Crystal, Space group, System, Theory, Result
Co5Al4Si, P4/mmm, (105) surface, DFT-r2SCAN, surface energy γ 2.16 J/m^2
orthorhombic SnPd, -, -, the RPA on formation and cohesion (on r2SCAN's orbitals), E_coh (RPA) 4.04 eV/atom